When a (001)-oriented surface of monoclinic La2I5 [P2_1/m] (film thickness 14.7 Å) is calculated with PBEsol, the work function Φ is 4.1 eV.